Calculated properties

Crystal & Symmetry & Case & Method & Remark & Formation enthalpy [eV] \\
\hline
Cr$_2$MnSe$_4$ & P$\bar{1}$, no. 2 & H$_{i}^{×}$, 28-site supercell, all Δμ = 0 relative to the elemental phases & HSE & doubtful: it includes the strain energy of another functional's geometry & 2.09 \\
SiAsS & - & V$_{As}^{×}$ in a sheet, 36-site supercell, all Δμ = 0 relative to the elemental phases & HSE & - & 2.09 \\
Ni$_4$PtFe$_3$ & R$\bar{3}$m, no. 166 & V$_{Pt}^{×}$, 32-site supercell, all Δμ = 0 relative to the elemental phases & HSE & doubtful: it includes the strain energy of another functional's geometry & 3.41 \\
GaCuPd$_4$As & P4/mmm, no. 123 & V$_{Ga}^{×}$, 28-site supercell, all Δμ = 0 relative to the elemental phases & PET-MAD-S 1.6 (machine-learned potential) & - & 2.45 \\
Rh$_4$LaGe$_2$ & P4$_2$/mnm, no. 136 & V$_{Rh}^{×}$, 28-site supercell, all Δμ = 0 relative to the elemental phases & r2SCAN+SOC & doubtful: it includes the strain energy of another functional's geometry & 1.88 \\
GaRh$_3$CaGe & P$\bar{6}$m2, no. 187 & V$_{Ca}^{×}$, 36-site supercell, all Δμ = 0 relative to the elemental phases & r²SCAN & - & 4.07 \\
La2Ni4GaSi3 & P-4m2 & neutral La-on-Ni antisite (site 3 of 3), 30-atom cell, from the pure elements & r²SCAN & - & 2.71 \\
Pt$_2$ZrMg$_3$ & Pmc2$_1$, no. 26 & Mg$_{Pt}^{×}$ (next to 5 Mg and 4 Zr), 24-site supercell, all Δμ = 0 relative to the elemental phases & DFT-LDA & doubtful: it includes the strain energy of another functional's geometry & 2.80 \\